## Si2H6 adsorbed on Si-terminated t-MoSi2(112)
optB88-vdW//rev-vdW-DF2 results
remark: the same calculation in rev-vdW-DF2 missed its lab check on binding energies
harmonic Gibbs free energy of adsorption at 10 Pa and 200 °C: 0.62 eV
harmonic Gibbs free energy of adsorption at 10 Pa and 300 °C: 0.84 eV
harmonic Gibbs free energy of adsorption at 10 Pa and 400 °C: 1.05 eV

## perovskite (SrTiO3)_4 cell with In occupying 1 and Nb occupying 1 of the Ti positions, 0 K clamped monodomain response, lowest-energy atomic arrangement found, zero-stress geometry in P1, axes a_pc ≤ b_pc ≤ c_pc
DFT-LDA results
remark: the same calculation in r2SCAN+rVV10 missed its lab check; functionals disagree on how polar it is; the cell is polar, so this may be a frozen ferroelectric's response; omits the quantum motion that keeps real SrTiO3 non-polar
dielectric constant along c between fields of ±1 MV/cm: 114
polarization change ΔP from 0 to 1 MV/cm along the stiffer of the ±c directions: 8.02 μC cm⁻²
capacitive energy density on charging to 1 MV/cm along +c or −c, whichever is dielectrically stiffer: 3.43 J/cm³
field-induced polarisation along c at 1 MV/cm, softer sense: 12.07 μC cm⁻²
W_st at 1 MV/cm (field along the softer of ±c): 4.43 J/cm³

## clean Cu(111) surface, reaction [C4H9S]* + HfI4 → I* + [C4H9S]HfI3 at a full inhibitor layer of butanethiol (bound by BuSH → C4H9S* + ½ H2; 6.1 per nm²), less one molecule per cell,, slab cell with a surface area of 1.48 nm²
optB88-vdW//r2SCAN+rVV10 results
remark: not checked against measurements; the separated products may be too high
ΔE, separated reactants → separated products: -0.01 eV

## interstitial H near the interface of SiO2 on the polar faces of GaN, 2.4 Å into the amorphous SiO2 from interface 2, the N face, (000-1), of GaN against SiO2, bonded to 1 O at charge +1, bonded to 1 Ga at charge -1, Fermi level at the VBM of GaN, against H2 molecules
r2SCAN meta-GGA results
remark: one site in one model; its depth differs with its charge; not checked against measurements
E_f (q = -1): 2.98 eV

## AgCl(100), reaction Ag* + Cl* + CH4(g) → Ag vacancy + Ag(CH3)(g) + HCl(g) at a top Ag atom (originally bonded to 4 Cl), 1.81 nm² cell
rev-vdW-DF2//r2SCAN+rVV10 results
remark: r2SCAN+rVV10 missed its lab check on which materials etch; the whole slab distorted, so it may not be the real surface
overall reaction energy, normalized per atom removed: 3.66 eV

## Hf0.5Zr0.5O2 + 12.5 at.% In (cation basis), orthorhombic Pbca, antipolar, with 3.12% of O sites empty to balance the dopant charge, zero stress, one Hf14Zr14In4O62 special quasirandom structure (SQS)
r2SCAN+rVV10 results
Bader charge of In (average): 1.99 e
Bader charge of Hf (average): 2.72 e
Bader charge of Zr (average): 2.69 e
Bader charge of O (average): -1.35 e

## H-terminated Si0.5Ge0.5(100)-(2×1) with one H per dimer atom, etch step (*Si)GeH3 + *Si-H → *Si + *Si + GeH4(g) (GeH4 leaving, with a neighbour's H; once the site has reacted with 2 H2), Ge site with initial Ge-H bond lengths of 1.53, 1.53 and 1.54 Å and Ge-Si of 2.39 Å, cleavage of the 2.39 Å bond, 1.22 nm² surface cell
HSE06-D3(BJ)//r2SCAN+rVV10 results
remark: not checked against measurements; may include the relief of strain in an etched pit; one random arrangement of the alloy
reaction energy (to the adsorbed products, before desorption): 1.73 eV

## a-SiO2 with an OH site density of 4.1 sites/nm², reaction OH* + EtOH → OEt* + H2O (EtOH = ethanol), slab cell with a surface area of 1.45 nm²
r2SCAN+rVV10 results
remark: this method missed its lab check on barriers; a higher saddle may lie on the way; one patch of a glass that a learned potential made; the saddle covers only part of the step; the slab has a lower form
reaction barrier from the adsorbed state: 1.31 eV
E_TS − E(separated reactants): 0.32 eV

## amorphous Ga2O3, Ga atom (bonded to 5 O; 3.37 Å from the defect) at an O vacancy holding two H (charge 0; as two H on metals; the missing O was bonded to 3 Ga; nearest metals Ga at 1.7 Å, Ga at 1.9 Å, Ga at 2.1 Å, Ga at 2.9 Å and Ga at 3.2 Å)
LAK on r2SCAN geometries results
remark: such values missed their lab check; a learned potential made the glass
gallium-71 quadrupolar coupling C_Q: 23.8 MHz

## InGaZnO4 in the amorphous state, Zn atom (bonded to 5 O; 3.97 Å from the defect) at interstitial H (charge -1; as H on metal; nearest metals Zn at 1.7 Å, In at 1.9 Å, Zn at 2.4 Å, In at 3.1 Å and Ga at 3.5 Å)
LAK on r2SCAN geometries results
remark: such values missed their lab check; a learned potential made the glass; usually not the lowest form at this charge
QCC C_Q for Zn-67: 21.7 MHz

## the aqueous cleavage of the Si-Si bond of SiH3-SiH3 (a cluster model of silicon) by H2F3⁻, 3 further explicit waters, etchant at 1 mol/L, associative path
DLPNO-CCSD(T)/CBS//B3LYP-D4 plus ωB97M-V/SMD solvation results
remark: this method missed its lab check
Gibbs free energy of association of the separated reactants into the reactant complex at 25 °C: 30.6 kJ mol⁻¹
ΔG‡(TS1) relative to separated reactants (Si–F formation + 2 H transfers, 25 °C): 83.8 kJ mol⁻¹
free energy of the adduct intermediate relative to the isolated reactants at 25 °C: 73.3 kJ mol⁻¹
free energy of the second transition state (Si–Si bond breaking, 2 hydrogen transfers) with respect to the isolated reactants at 25 °C: 103.6 kJ mol⁻¹
relative Gibbs energy of the post-reaction complex (25 °C, separated reactants as zero): -69.2 kJ mol⁻¹

## the reaction SiH3F* → SiH3* + F* on Ru(0001)
harmonic transition-state theory on r2SCAN+rVV10//rev-vdW-DF2 results
remark: the same calculation in rev-vdW-DF2 missed its lab check on barriers; it probably has a faster way to split; only an estimate, as no saddle converged; a reactant or product has no intact minimum
log10 k_b (s⁻¹ per site, unit coverages) at 300 °C: 7.6

## rutile tin dioxide (space group P42/mnm), vacancy-vacancy pair (V_{Sn}–V_{O}), charge -1, spin 1/2, about C1 symmetry, nucleus: Sn with 6 O at 1.97 to 2.10 Å, 3.82 Å from the atom with the most spin
HSE06 hybrid DFT results
Voronoi atomic spin population ρ: 0.000 electrons

## free-standing cubic (P-43m) ZrO2(111) slab with 5 cation layers, at -6% biaxial strain, bare, held to its symmetry
r2SCAN+rVV10 results
remark: not checked against measurements; keeps its phase only while its symmetry is held
CN_eff (cation layer 1 from the polarization's positive face): 6.5
CN_eff (cation layer 2 from the polarization's positive face): 7.1
CN_eff (cation layer 3 from the polarization's positive face): 7.0
CN_eff (cation layer 4 from the polarization's positive face): 7.0
CN_eff (cation layer 5 from the polarization's positive face): 6.7

## intact Ga–O bond near the amorphous HfO2/amorphous InGaZn4O7 interface, 2.1 Å into the amorphous InGaZn4O7 from interface 1, total charge 0, reaction: Ga-O + H2 → Ga-H + H-O
RPBE results
remark: one path at one site in one model; the products have a lower arrangement; not checked against measurements
energy of the final state with respect to the neutral site plus free H2: 1.75 eV

## c-silicon, Fe-Ga pair (Fe_{i}–Ga_{Si}), charge 0, spin 3/2, about C3v symmetry, nucleus: Si with 4 Si at 2.35 to 2.39 Å and 1 Fe at 2.79 Å, 2.79 Å from the atom with the most spin, mean of 3 alike
r2SCAN on HSE06 geometries results
Voronoi atomic spin population ρ: -0.023 electrons

## F-43m GaAs containing 3.4×10²⁰ cm⁻³ of C_Ga defects (1.56% of Ga sites), neutral dopants arranged periodically, fixed undoped r2SCAN cell, without spin-orbit interaction
LAK on r2SCAN geometries results
remark: not checked against measurements; the conduction band edge is ill-defined
change in energy on doping of the lowest level arising from the conduction band edge splitting: -0.769 eV
CB-edge spectral weight in the lowest split level: 19 %
change in energy on doping of the second-lowest level arising from the conduction band edge splitting: 0.086 eV
spectral weight of the second-lowest level of the split conduction band edge: 74 %

## isolated He⁰–Tc⁰ atom pair, lowest-energy electronic state found
scalar-relativistic r2SCAN results
energy of the HOMO with the atoms 1.3 Å apart: -3.64 eV
energy of the HOMO with the atoms 1.4 Å apart: -3.48 eV
energy of the HOMO with the atoms 1.5 Å apart: -3.35 eV
energy of the HOMO with the atoms 1.6 Å apart: -3.69 eV
energy of the HOMO with the atoms 1.8 Å apart: -3.35 eV
energy of the HOMO with the atoms 2 Å apart: -3.53 eV

## P42/nmc tetragonal Hf0.5Zr0.5O2, Mn on 6.25% of cation sites, compensating O vacancies on 3.12% of O sites, zero stress, one Hf15Zr15Mn2O62 special quasirandom structure (SQS)
r2SCAN+rVV10 results
remark: this method missed its lab check
mean static dielectric constant at fixed strain: 41.1
lowest principal static κ at fixed strain: 20.3
second-largest principal static permittivity at constant strain: 41.5
ε_max^S (static, largest principal value): 61.5

## reaction Ir(cod)(Cp)* + O* → Ir(cyclo[CCH2CH2CHCHCH2CH2CH])(Cp)* + OH* on Ir(111), cod: 1,5-cyclooctadiene
optB88-vdW//rev-vdW-DF2 results
remark: this method puts whole depositions too far uphill
ΔE of reaction with adsorbates at infinite separation: -2.24 eV

## amorphous 1:1:4 indium-gallium-zinc oxide, O atom (bonded to 1 In and 3 Zn; 3.77 Å from the defect) at interstitial H (charge +1; as a hydroxyl; nearest metals Zn at 2.5 Å, In at 2.6 Å, Ga at 2.7 Å, In at 2.8 Å and Zn at 2.9 Å)
r2SCAN meta-GGA results
remark: not checked against measurements; a learned potential made the glass; without the cell's charged background, about 0.2 eV higher per unit of positive charge; with the core hole its sign may differ
O 1s XPS binding energy shift (initial-state approximation) referenced to the mean of all O sites in the defect-free film: -0.34 eV
ΔE_B(O 1s, initial state) with respect to the same site in the defect-free cell: -0.11 eV

## polar orthorhombic (Pca21) ZrO2 with Sc on 3.12% of the cation sites and Nb on 3.12% of the cation sites, stress-free, one quasi-random Zr30ScNbO64 cell
HSE06 hybrid DFT results
remark: not checked against measurements
unit-cell parameter a: 5.264 Å
b-axis lattice constant: 5.049 Å
c-axis lattice constant: 5.077 Å

## the gas-phase dissociative electron attachment e⁻ + BCpCl2 → BCl2 + Cp⁻
ωB97M-V//ωB97X-D3(BJ) results
remark: not checked against measurements
thermodynamic energy threshold E_thr at 0 K: 1.91 eV

## amorphous CaMgSi2O6, reaction Mg-O + H2O → Mg-OH + H-O of one molecule with one Mg-O bond, at one 2.02 Å bond picked for a low transition state and for a low product, with the attacked Mg bonded to 5 O, and the leaving O to 1 Si, 1 Mg and 1 Ca at angles of 88° and 118° to the bond
PBE0-D3(BJ) on r2SCAN+rVV10 geometries results
remark: not checked against measurements; a learned potential made the glass; other bonds change too; the search is unsure in glasses with a metal; includes a lasting rearrangement of the glass
pre-reaction complex (PRC) formation energy from the free gas molecule and the empty glass host: -1.18 eV